DFT results

According to r2SCAN meta-GGA, a Ga atom (neighbours O at 1.80, 1.84 and 1.93 Å; H at 1.65 Å; nearest metal Zn at 3.05 Å; 1.65 Å from the defect) at an O vacancy holding one H (charge +1; as H on metal; the missing O was bonded to 1 In, 1 Ga and 2 Zn; nearest metals Ga at 1.9 Å, Zn at 2.1 Å, Zn at 2.5 Å, In at 2.6 Å and Ga at 3.5 Å) in amorphous InGaZnO4 (cooled at 3 K/ps) (remark: such values missed their lab check; a learned potential made the glass) has a ⁷¹Ga C_Q of -16.0 MHz and a η (EFG) of 0.17. According to HSE06 on r2SCAN geometries, a Ga atom (with a share of the trapped electrons; neighbours O at 1.86, 1.92 and 1.96 Å; nearest metal Ga at 2.49 Å; 1.59 Å from the defect) at an O vacancy (charge 0; the missing O was bonded to 3 Ga; nearest metals Ga at 1.6 Å, Ga at 1.6 Å, Ga at 1.9 Å, Ga at 3.4 Å and Ga at 3.5 Å) in Ga$_{2}$O$_{3}$ with an amorphous structure (remark: such values missed their lab check; a learned potential made the glass) has a ⁷¹Ga C_Q of -20.8 MHz and a η (EFG) of 0.61.